T2-Ta₅SiB₂ by r²SCAN → volume 14 Å³ per atom
MnPtBr₆ in R-3, rhombohedral by r²SCAN+U+rVV10 → electron effective mass 2.23 electron masses
Au₃Cd in Pm-3m, cubic by r²SCAN → magnetic moment 0.0 μB per atom
CsNaS in P4/nmm, tetragonal, element: Na by PBEsol, harmonic → root-mean-square displacement of Na along one axis at 298 K by PBEsol 0.141 Å